DFT results

At the DFT (r2SCAN) level, MAX-phase CGaNb<sub>2</sub> shows a density of states within about 0.2 eV of the Fermi level of 0.420 states/eV per atom. According to WC, AgAl<sub>3</sub> [P4/mmm] (on the lattice of CuAl3) has a density of states within about 0.2 eV of the Fermi level of 0.310 states/eV per atom and a mean Fermi velocity of 10.86 10⁵ m/s. According to DFT (LDA), ordered Ti<sub>2</sub>Al<sub>0.5</sub>In<sub>0.5</sub>N [P-6m2] has a density of states within about 0.2 eV of the Fermi level of 0.491 states/eV per atom. At the LAK level, As<sub>2</sub>B<sub>5</sub>N<sub>3</sub> [Imm2] shows a density of states within about 0.2 eV of the Fermi level of 0.015 states/eV per atom. According to DFT-PBEsol, ScVMo2 [P2/m] (+3% biaxial strain in the (010) plane, other dimensions held) has a density of states within about 0.2 eV of the Fermi level of 1.058 states/eV per atom, a mean Fermi velocity of 3.523 10⁵ m/s, an energy relative to the unstrained cell of 30.15 meV/atom and a mean in-plane stress, positive in tension of 9.420 GPa. At the WC level, Mg2PtPb [P63/mmc] shows a density of states within about 0.2 eV of the Fermi level of 0.204 states/eV per atom. According to r2SCAN+SOC, Al<sub>2</sub>AsGa<sub>3</sub>N<sub>4</sub> [R3m] (remark: doubtful) has a density of states within about 0.2 eV of the Fermi level of 0.113 states/eV per atom. According to r2SCAN+D3(BJ), ordered In<sub>0.5</sub>Ga<sub>0.5</sub>Te [P4/mmm] has a density of states within about 0.2 eV of the Fermi level of 0.421 states/eV per atom and a mean Fermi velocity of 7.989 10⁵ m/s.